Experimentally, bulk SnZnP2 (I-42d) has a band gap of 1.45 eV (298 K).
Q: What does HSE06@PBE give for a (110) slab of chalcopyrite SnZnP2 in I-42d (6.0 Å film)?
A: The theoretical smallest direct gap is 1.017 eV.

Q: What does PET-OMat-S (machine-learned potential) give for a neutral hafnium vacancy (V_Hf) (site 2 of 2) in Hf-Cu-Al compound Hf2CuAl3 in Cm (36-atom cell, from the pure elements)?
A: The defect formation energy is 2.54 eV.